| Compound | System | Functional | Remark | Highest occupied level of the slab (after the step, with any gaseous product gone, relative to vacuum) [eV] | Lowest unoccupied level of the slab (after the step, with any gaseous product gone, relative to vacuum) [eV] | Change in the cell's outward dipole (after the step, with any gaseous product gone, from the surface before the step) [e Å] |
|---|---|---|---|---|---|---|
| α-cristobalite SiO₂(101) at a hydroxyl coverage of 4.9 nm⁻² (one OH per silanol Si) | reaction O-Zr(NMe2)3* + H2 → O-ZrH(NMe2)2* + HNMe2 (co-reactant's ligand exchange; following O-H* + Zr(NMe2)4 → O-Zr(NMe2)3* + HNMe2; the grafted Zr is bonded to one O and one OH of the surface), periodic cell with a 1.63 nm² cross section | r2SCAN+rVV10 | the starting surface has a lower form | -5.19 | -1.20 | -0.06 |